Simulation summary

We ran DFT-r2SCAN on ordered In$_{0.4}$Ga$_{0.2}$Al$_{0.4}$N [R3m] and found that its formation energy is -0.70 eV per atom.